DFT results

α-cristobalite SiO2(101) with 4.9 single silanols per nm², band of the Si-O stretch of OH bonded to Si (mixed with the motion of the slab's own bonds; bend of OH bonded to Si; one mode per cell) at the reacting site before the step O-HfCl3* + N2H4 → O-HfCl2(NHNH2)* + HCl (earlier: HfCl4 binds at O-H and loses Cl as HCl), 1.6 nm² cell by DFT (PBEsol) (remark: not checked against measurements) → infrared band strength per cell for out-of-plane polarisation 2.7 km/mol
Si, Bi_Si-V_Si, overall spin moment 1 μB when the defect charge is 0, 2 μB when it is -1 by r2SCAN meta-GGA (remark: the spin is unsure; may be a broken-symmetry spin state; such energies were too low in their lab check) → vertical emission energy for radiative capture of an electron by the defect in charge state 0 0.14 eV, vertical absorption energy for exciting an electron from the defect at charge -1 to the conduction band 0.30 eV, vertical PL energy, valence band hole captured by the defect at q = -1 0.48 eV, vertical photoionisation energy for hole release from charge state 0 0.63 eV
InGaZnO4 (amorphous, low density, 5.24 g/cm³), O atom (bonded to 3 In; 3.44 Å from the defect) at interstitial H (charge -1; as a hydroxyl; nearest metals Ga at 2.5 Å, In at 2.6 Å, In at 2.8 Å, In at 2.8 Å and In at 3.1 Å) by r2SCAN meta-GGA (remark: such values missed their lab check; a learned potential made the glass; metals trap two of the electrons, and in HSE06 such forms are almost never as stable as charge +1) → ¹⁷O NMR quadrupolar coupling parameter C_Q 5.30 MHz, electric field gradient asymmetry parameter 0.37
atomic F adsorbed on chlorinated monoclinic HfO2(-111), with 2.3 terminal Cl and 6.9 bridging Cl per nm², adsorbate density 0.76 nm^-2 by r2SCAN+rVV10 → adsorbate charge state from Bader charge analysis (net charge, electron gain negative) -0.80 e, adsorption-induced change in vacuum level, ΔE_vac -0.15 eV, modulus of the adsorbate's Hirshfeld-projected spin magnetic moment 0.00 μB
the reaction cyclo[C(CH2CH3)CH2CH2CHCHCH]* → cyclo[C(CH2CH3)CH2CHCHCHCH]* + H* on Ru(10-11) by r2SCAN+rVV10//rev-vdW-DF2 (remark: not checked against measurements) → energy of reaction with all species adsorbed separately -0.77 eV
elementary step POF3* + * → PF3* + O* on Mo(110) by optB88-vdW//rev-vdW-DF2 (remark: not checked against measurements) → energy of reaction with all species adsorbed separately -1.28 eV